DFT results

## FeNi (P63/mmc)
r²SCAN results
worst-axis ρ0λ: 7.54 ×10⁻¹⁶ Ω m²
spin polarization of the current: 50 %

## CaNi2O4 (Cmcm, no. 63)
r²SCAN+U results
worst-axis ρ0λ: 114 ×10⁻¹⁶ Ω m²
spin polarization of the current: 100 %

## Hf4CuZn3 (P4/mmm)
r²SCAN results
worst-axis ρ0λ: 63.4 ×10⁻¹⁶ Ω m²

## NiRuTi4 (P4/mmm, no. 123)
r²SCAN results
worst-axis ρ0λ: 19.2 ×10⁻¹⁶ Ω m²

## Ag2Co2La5 (Cmce, no. 64)
r²SCAN results
worst-axis ρ0λ: 29.0 ×10⁻¹⁶ Ω m²

## Al8Co4Hf (I4/mmm, no. 139)
r²SCAN results
worst-axis ρ0λ: 18.2 ×10⁻¹⁶ Ω m²

## Li3MnV2Se6 (C2/m)
r²SCAN results
worst-axis ρ0λ: 75.0 ×10⁻¹⁶ Ω m²
spin polarization of the current: 100 %

## AgGe2Pd8 (Immm, no. 71)
r²SCAN results
worst-axis ρ0λ: 16.4 ×10⁻¹⁶ Ω m²

## Y2PS (P4/mmm)
r²SCAN results
worst-axis ρ0λ: 17.4 ×10⁻¹⁶ Ω m²

## PdPt3 (Cmmm, no. 65)
r²SCAN results
worst-axis ρ0λ: 4.80 ×10⁻¹⁶ Ω m²
spin polarization of the current: -6 %

## AuB5Pt8 (C2/m, no. 12)
r²SCAN results
worst-axis ρ0λ: 25.3 ×10⁻¹⁶ Ω m²

## Al3B10Mg2 (P6/mmm, no. 191)
r²SCAN results
worst-axis ρ0λ: 26.0 ×10⁻¹⁶ Ω m²